First-principles data

Q: What does PBEsol+D3(BJ) give for a 2D form of rhombohedral SrS2O6 (R3) (1L)?
A: The ionization energy is 8.03 eV.